PET-OMAD-S+D3(BJ) (machine-learned potential) predicts that Zn6S2Se3Te (P3m1) (remark: without LO-TO splitting) has a maximum zone-center phonon frequency (no LO-TO splitting) of 337 cm-1.
PBE0@PBE gives NaMgAs (P4/nmm) (+1.2% biaxial strain parallel to (001)) a calculated minimum direct band gap of 2.240 eV.
PET-MAD-S 1.6+D3(BJ) (machine-learned potential) gives BiScSeTe2 (R3m) an enthalpy of formation of -1.0 eV/atom.
PET-OMat-S (machine-learned potential) gives Pt2MnSe3 (P-3m1) an enthalpy of formation of -0.3 eV/atom.